When interstitial F in tetragonal BaTiO3 [P4mm] is calculated with r2SCAN (remark: the perfect host is probably unstable at 0 K), the distance from the F atom to its nearest neighbour, Ti (charge +1) is 2.12 Å and the distance from the F atom to its nearest neighbour, Ti (charge -1) is 1.94 Å.